At the RPBE level, Zr6La7SrN14 [R-3, No. 148] (compare: mixture) shows a GGA-RPBE energy gap of 0.00 eV.
According to HSE06+D3, RbGeP [R3m] has a ΔEf of -0.3 eV per atom.
At the DFT-r2SCAN level, the (10-12) surface of La3Nd2Ge3 [P63/mcm] shows a γ_surf of 0.9 J m-2.
According to DFT-r2SCAN, Ga2Gd [P6/mmm, No. 191] has a magnetization M of 0.0 Bohr magnetons per atom.
According to DFT-r2SCAN, the (100) facet of rutile titanium dioxide [P4_2/mnm, No. 136] (remark: on (100), C next to Ti, H to O) has a r2SCAN E_act for CH4_ads dissociation of 1.80 eV and a r²SCAN barrier height Eb for dissociative chemisorption of gaseous CH4 of 1.73 eV.
According to DFT-HSE06, Al2BeSiP4 [I-4, No. 82] has a ΔEf of -0.6 eV per atom.
At the DFT-r2SCAN level, the (2-1-12) surface of PbSb2O6-type SrSb2O6 [P-31m] shows a γ_surf of 1.1 J m-2.
At the DFT-r2SCAN level, the (001) surface of CaNd2Os3Si9 [I4mm] shows a γ_surf of 1.5 J m-2.
According to DFT-r2SCAN, Cr2B9P13 [P3m1, No. 156] has a density ρ of 3.38 g cm⁻³, an energy relative to competing phases of 43 meV/atom, a cohesive energy of the solid of 4.87 eV per atom and a DOS(EF) of 0.05 per eV per atom.
According to DFT-r2SCAN, the (110) facet of GeVO4 [Cmcm, No. 63] has a γ_surf of 0.5 J m-2.
At the DFT-r2SCAN level, Mn7Pt24Bi [Pm-3m] (remark: the magnetic order is undecided) shows a magnetization M of 0.8 Bohr magnetons per atom.
At the DFT-r2SCAN level, W4Nb4Bi9AgO36 [Pm, No. 6] shows a ΔEf of -2.0 eV per atom.